Calculated properties

| formula | functional | log10 of the forward rate constant in s⁻¹ (200 °C) | log10 of the forward rate constant in s⁻¹ (300 °C) | log10 of the forward rate constant in s⁻¹ (400 °C) | log10 of the backward rate constant in s⁻¹ (300 °C, per site at unit coverages) |
|---|---|---|---|---|---|
| dissociation of SiHCl* into SiH* and Cl* on the Si-terminated TiSi(210) surface (lattice parameters b < c < a) | harmonic transition-state theory on RPBE//rev-vdW-DF2 | 10.8 | 11.2 | 11.4 | 10.9 |